{"compound": "F6NaScSr", "space_group": "P312, no. 149", "method": "r2SCAN", "remark": "doubtful", "directional harmonic mean hole mass ⟨1/m_h*⟩⁻¹ [m₀]": 7.315}
{"compound": "AgAlF6In2", "space_group": "Fm-3m, no. 225", "method": "PBEsol", "remark": "doubtful", "directional harmonic mean hole mass ⟨1/m_h*⟩⁻¹ [m₀]": 5.882}
{"compound": "AgPSr2", "space_group": "R-3m, no. 166", "method": "WC", "remark": "doubtful", "directional harmonic mean hole mass ⟨1/m_h*⟩⁻¹ [m₀]": 0.709}
{"compound": "AgI6LaNa2", "space_group": "P-3m1, no. 164", "method": "HSE06", "remark": "doubtful", "directional harmonic mean hole mass ⟨1/m_h*⟩⁻¹ [m₀]": 2.724}
{"compound": "CaO2S", "space_group": "Aea2, no. 41", "method": "PBEsol", "directional harmonic mean hole mass ⟨1/m_h*⟩⁻¹ [m₀]": 1.578, "G_Hill [GPa]": 19.08, "E_VRH [GPa]": 52.23, "maximum zone-centre vibrational frequency of the computational cell [cm^-1]": 819.8, "Hill-averaged Poisson ratio": 0.369, "longitudinal sound velocity v_l (polycrystalline) [km s⁻¹]": 5.431}
{"compound": "Al3GaS2Te4", "space_group": "P1, no. 1", "method": "r2SCAN", "directional harmonic mean hole mass ⟨1/m_h*⟩⁻¹ [m₀]": 0.568, "maximum zone-centre vibrational frequency of the computational cell [cm^-1]": 471.9, "ΔH_mix relative to Ga2STe2 (Imm2) and Al2STe2 (Imm2) [meV/atom]": 1.655}
{"compound": "Ti2Os3P2", "space_group": "R3m", "method": "TASK", "directional harmonic mean hole mass ⟨1/m_h*⟩⁻¹ [m₀]": 0.274}
{"compound": "GaN6Sc5", "space_group": "Pmmm, no. 47", "method": "r2SCAN", "directional harmonic mean hole mass ⟨1/m_h*⟩⁻¹ [m₀]": 0.389}
{"compound": "ZnC4H4Se2S2", "space_group": "C2", "method": "r2SCAN", "remark": "doubtful", "directional harmonic mean hole mass ⟨1/m_h*⟩⁻¹ [m₀]": 3.757}
{"compound": "Mg2OS3Zr", "space_group": "Cm, no. 8", "method": "PBEsol", "directional harmonic mean hole mass ⟨1/m_h*⟩⁻¹ [m₀]": 0.630, "G_Hill [GPa]": 20.35, "E_VRH [GPa]": 48.33, "maximum zone-centre vibrational frequency of the computational cell [cm^-1]": 527.7, "Hill-averaged Poisson ratio": 0.188, "longitudinal sound velocity v_l (polycrystalline) [km s⁻¹]": 4.286}
{"compound": "CdLi2Se2SiTe2", "space_group": "Fmm2, no. 42", "method": "BLYP", "remark": "doubtful", "directional harmonic mean hole mass ⟨1/m_h*⟩⁻¹ [m₀]": 0.812}
{"compound": "InSSbSeTe", "space_group": "Pm, no. 6", "method": "rSCAN", "directional harmonic mean hole mass ⟨1/m_h*⟩⁻¹ [m₀]": 0.486}
{"compound": "InLiS2", "space_group": "P3m1, no. 156", "method": "SOGGA", "remark": "doubtful", "directional harmonic mean hole mass ⟨1/m_h*⟩⁻¹ [m₀]": 0.641}
{"compound": "Cl4HgPb2", "space_group": "C2/m, no. 12", "method": "r2SCAN", "directional harmonic mean hole mass ⟨1/m_h*⟩⁻¹ [m₀]": 0.646}
{"compound": "InAl2P2As", "space_group": "P3m1", "method": "MVS", "directional harmonic mean hole mass ⟨1/m_h*⟩⁻¹ [m₀]": 0.339}
{"compound": "CuAgAl2Se4", "space_group": "I-4", "method": "r2SCAN", "directional harmonic mean hole mass ⟨1/m_h*⟩⁻¹ [m₀]": 0.571, "G_Hill [GPa]": 24.01, "E_VRH [GPa]": 64.25, "maximum zone-centre vibrational frequency of the computational cell [cm^-1]": 368.6, "ΔH_mix relative to AgAlSe2 (I-42d) and CuAlSe2 (I-42d) [meV/atom]": 11.15, "Hill-averaged Poisson ratio": 0.338}
{"compound": "Rb2ZrClI5", "space_group": "I4mm", "method": "r2SCAN+rVV10+SOC", "directional harmonic mean hole mass ⟨1/m_h*⟩⁻¹ [m₀]": 0.610}
{"compound": "Ag2SOH2", "space_group": "Pmn21", "method": "PBEsol", "directional harmonic mean hole mass ⟨1/m_h*⟩⁻¹ [m₀]": 0.722}
{"compound": "As2In2ORb2", "space_group": "C2/m, no. 12", "method": "r2SCAN", "remark": "doubtful", "directional harmonic mean hole mass ⟨1/m_h*⟩⁻¹ [m₀]": 0.483}
{"compound": "Ba2Bi2O2S3", "space_group": "C2/m, no. 12", "method": "PBEsol", "remark": "doubtful", "directional harmonic mean hole mass ⟨1/m_h*⟩⁻¹ [m₀]": 0.699}
{"compound": "AsCa2MgSb", "space_group": "Cmc2_1, no. 36", "method": "r2SCAN", "directional harmonic mean hole mass ⟨1/m_h*⟩⁻¹ [m₀]": 0.705}
{"compound": "Cs2ScCl5", "space_group": "P4/mmm", "method": "r2SCAN+D3(BJ)-ATM+SOC", "remark": "doubtful", "directional harmonic mean hole mass ⟨1/m_h*⟩⁻¹ [m₀]": 1.763}
{"compound": "MgO4W", "space_group": "I4_1/a, no. 88", "method": "r2SCAN", "remark": "doubtful", "directional harmonic mean hole mass ⟨1/m_h*⟩⁻¹ [m₀]": 1.852}
{"compound": "HgNa2S4Si", "space_group": "I-42m, no. 121", "method": "LDA", "directional harmonic mean hole mass ⟨1/m_h*⟩⁻¹ [m₀]": 1.223}